First-principles data

| formula | case | theory | remark | C_Q(¹⁷O) [MHz] |
|---|---|---|---|---|
| InGaZnO4 in the amorphous phase | O atom (bonded to 1 In and 2 Ga at 1.84 to 2.21 Å), quenched, defect-free, sample ID 8 | r2SCAN with semicore states | such values missed their lab check; a learned potential made the glass | 6.27 |